DFT results

formula  system  method  remark  molecular adsorption energy (negative if bound) [eV]
hydroxylated hexagonal La2O3(0001) (10.0 OH/nm²)  tetrakis(dimethylamido)hafnium adsorbed on a full inhibitor layer of aniline (bound by aniline + OH* → C6H6N* + H2O; 3.3 per nm²), less one molecule per cell,, surface cell area 1.20 nm²  optB88-vdW//r²SCAN+rVV10  not checked against measurements; the slab has a lower form; the surface has many forms, and lower ones may exist  -1.15
amorphous HfO2 film surface with an areal OH density of 6.7/nm²  tricarbonyl(trimethylenemethane)ruthenium adsorbed on a full inhibitor layer of butanethiol (bound by BuSH + OH* → C4H9S* + H2O; 3.3 per nm²), less one molecule per cell,, surface cell area 1.19 nm²  r²SCAN+rVV10  not checked against measurements; one patch of a glass that a learned potential made  -0.68
pristine (100) surface of TiN  Mo(CO)6 adsorbed on a full inhibitor layer of HCOOH (bound by HCOOH → CHO2* + ½ H2; 5.6 per nm²), surface cell area 1.78 nm²  optB88-vdW//r²SCAN+rVV10  not checked against measurements; its electronic state is in doubt  -0.42
bare Cu(111)  SiH3(NSi2H6) adsorbed on a full inhibitor layer of aniline (bound by aniline → C6H6N* + ½ H2; 5.4 per nm²), less one molecule per cell,, 1.48 nm² cell  rev-vdW-DF2//r²SCAN+rVV10  not checked against measurements  -0.32
amorphous Al2O3 with 7.2 OH per nm², carrying the product of O-H* + CoCp2 → O-Co(C5H5)* + CpH  H2 adsorbed, 1.11 nm² cell  rev-vdW-DF2//r²SCAN+rVV10  not checked against measurements; includes a rearrangement of the surface; its electronic state is in doubt; one patch of a glass that a learned potential made; the precursor's own reaction is doubtful; the slab has a lower form  -0.14
bare (110) face of molybdenum  H2 adsorbed on a full inhibitor layer of pivalic acid (bound by tBuCOOH → C5H9O* + O* + ½ H2; 2.6 per nm²), surface cell area 1.54 nm²  r²SCAN+rVV10  this method missed its lab check on layers' densities and losses  -0.05
bare W-terminated WC(0001)  MoO2Cl2 adsorbed, surface cell area 0.88 nm²  rev-vdW-DF2//r²SCAN+rVV10  not checked against measurements; a bond of the adsorbed molecule is much longer than in the gas; a lower, reacted state exists; a structure isn't fully relaxed  -4.07
bare (0001) face of ruthenium  dicobalt hexacarbonyl tert-butylacetylene adsorbed on a full inhibitor layer of butanethiol (bound by BuSH → C4H9S* + ½ H2; 5.7 per nm²), surface cell area 1.57 nm²  optB88-vdW//r²SCAN+rVV10  not checked against measurements  -0.92
amorphous SiO2 with 4.1 × 10¹⁴ F atoms/cm²  bis(ethylbenzene)molybdenum adsorbed, surface cell area 1.45 nm²  r²SCAN+rVV10  not checked against measurements; a structure isn't fully relaxed; one patch of a glass that a learned potential made; the slab has a lower form  -0.75
bare (111) face of iridium  MoO2Cl2 adsorbed on a full inhibitor layer of aniline (bound by aniline → aniline*; 1.3 per nm²), surface cell area 1.59 nm²  rev-vdW-DF2//r²SCAN+rVV10  not checked against measurements  -2.29
amorphous MoO3 with 4.1 × 10¹⁴ OH/cm² (model of Mo native oxide)  MoCl5 adsorbed on a full inhibitor layer of (dimethylamino)trimethylsilane (bound by SiMe3(NMe2) + H* → SiC3H9* + C2H7N; 2.7 per nm²), surface cell area 1.46 nm²  rev-vdW-DF2//r²SCAN+rVV10  not checked against measurements; a surface atom is drawn up, over an unknown barrier; one patch of a glass that a learned potential made  -0.60
bare W(110)  tetrakis(dimethylamido)hafnium adsorbed on a full inhibitor layer of pentanenitrile (bound by BuCN → C5H8N* + ½ H2; 2.7 per nm²), less one molecule per cell,, 1.48 nm² cell  optB88-vdW//r²SCAN+rVV10  not checked against measurements; its electronic state is in doubt  -1.19
Cu2O(100) with 5.6 bridging OH per nm² (a model of copper's native oxide)  HfCl4 adsorbed on a full inhibitor layer of bis(dimethylamino)dimethylsilane (bound by SiMe2(NMe2)2 + H* → SiC4H12N* + C2H7N; 1.4 per nm²), less one molecule per cell,, 1.43 nm² cell  r²SCAN+rVV10  not checked against measurements  -1.91
hydroxylated rutile SnO2(110) (4.7 terminal and 4.7 bridging OH per nm²)  MoCl5 adsorbed on a full inhibitor layer of (dimethylamino)trimethylsilane (bound by SiMe3(NMe2) + H* → SiC3H9* + C2H7N; 2.3 per nm²), less one molecule per cell,, surface cell area 1.29 nm²  r²SCAN+rVV10  not checked against measurements; sensitive to the slab's thickness  -1.43
bare (111) face of rhodium  MoO2Cl2 adsorbed on a full inhibitor layer of (dimethylamino)trimethylsilane (bound by SiMe3(NMe2) → SiC5H14N* + ½ H2; 2.0 per nm²), less one molecule per cell,, surface cell area 0.99 nm²  rev-vdW-DF2//r²SCAN+rVV10  not checked against measurements; its electronic state is in doubt; r2SCAN+rVV10's magnetism here may be an artefact  -2.31
bare C54-TiSi2(001)  tris(acetylacetonato)ruthenium adsorbed, 1.57 nm² cell  optB88-vdW//r²SCAN+rVV10  not checked against measurements; crowded by its periodic images; the adsorbed molecule has a nearly broken bond; the slab has a lower form  -6.59
amorphous Si3N4 surface with 4.3 NH2 nm⁻² and 4.3 NH nm⁻²  bis(cyclopentadienyl)nickel adsorbed, surface cell area 1.16 nm²  ωB97M-V//r²SCAN+rVV10  not checked against measurements; one patch of a glass that a learned potential made; the slab has a lower form  -0.79
θ-TaN(0001), with a full layer of NH in the places of the next N  MoF6 adsorbed, 0.89 nm² cell  optB88-vdW//r²SCAN+rVV10  not checked against measurements; includes a rearrangement of the surface; its electronic state is in doubt  -1.46
hydroxylated monoclinic ZrO2(-111), with 4.5 bridging OH per nm², carrying the product of O-H* + RuCpEt(CO)2 → O-RuEt(CO)2* + CpH  H2 adsorbed, surface cell area 1.33 nm²  r²SCAN+rVV10  not checked against measurements; the reference surface relaxed to a lower form  -0.08
p(2×2) asymmetric-dimer structure of clean Ge(100)  Si3H8 adsorbed, surface cell area 1.28 nm²  optB88-vdW//r²SCAN+rVV10  not checked against measurements  -0.68
amorphous WO3 with an OH density of 4.1 nm⁻², as a model of native W oxide  H2 adsorbed on a full inhibitor layer of 3-hexyne (bound by hexyne + H* → C6H11*; 2.7 per nm²), surface cell area 1.46 nm²  HSE06-D3(BJ)//r²SCAN+rVV10  r2SCAN+rVV10 missed its lab check on layers' densities and losses; one patch of a glass that a learned potential made  -0.04
OH-covered wurtzite CoO(0001) (5.7 bridging OH/nm²) as a model for the native oxide on Co  tricarbonyl(trimethylenemethane)ruthenium adsorbed on a full inhibitor layer of 3-hexyne (bound by hexyne + H* → C6H11*; 2.8 per nm²), less one molecule per cell,, surface cell area 1.40 nm²  r²SCAN+rVV10  not checked against measurements  -0.70
native-oxide model for ruthenium consisting of a disordered RuO2 layer on Ru(0001) with 3.8 OH per square nanometre  (cyclopentadienyl)trimethoxohafnium adsorbed, surface cell area 1.57 nm²  r²SCAN+rVV10  not checked against measurements; includes a change of the surface's moments; includes a rearrangement of the surface; one patch of a glass that a learned potential made  -2.64
Co(0001) surface with a full monolayer of hydrogen adsorbed at fcc sites  tricarbonyl(trimethylenemethane)ruthenium adsorbed, surface cell area 0.84 nm²  optB88-vdW//r²SCAN+rVV10  not checked against measurements  -0.58